Computed values

Rh4TiLa2As3 (#115) by r²SCAN => electrons per atom (filled shells, La 5d) 2.2, band centre from the Fermi level (filled shells, La 5d) -2.71 eV, electrons per atom (filled shells, La 4f) 0.2, band centre from the Fermi level (filled shells, La 4f) -1.99 eV, electrons per atom (filled shells, Ti 3d) 2.8, band centre from the Fermi level (filled shells, Ti 3d) -2.10 eV
HgLaRbSe3 (#63) by r2SCAN+rVV10 => electrons per atom (filled shells, Rb 4p) 6.0, band centre from the valence band top (filled shells, Rb 4p) -10.31 eV, electrons per atom (filled shells, La 5d) 1.8, electrons per atom (filled shells, La 4f) 0.2, band centre from the valence band top (filled shells, La 4f) -0.75 eV, electrons per atom (filled shells, Hg 5d) 9.9
Ag2RuLa8C (#2) by r²SCAN => electrons per atom (filled shells, La 5d) 2.1, band centre from the Fermi level (filled shells, La 5d) -1.38 eV, electrons per atom (filled shells, La 4f) 0.1, band centre from the Fermi level (filled shells, La 4f) -1.37 eV, electrons per atom (filled shells, Ru 4d) 7.4, band centre from the Fermi level (filled shells, Ru 4d) -2.34 eV
MgSbS2Br (C2/m) by r2SCAN+rVV10 => electrons per atom (filled shells, Sb 5s) 1.9, band centre from the valence band top (filled shells, Sb 5s) -7.79 eV, electrons per atom (filled shells, Sb 5p) 2.3, electrons per atom (filled shells, S 3p) 4.8, band centre from the valence band top (filled shells, S 3p) -2.47 eV, electrons per atom (filled shells, Br 4p) 5.7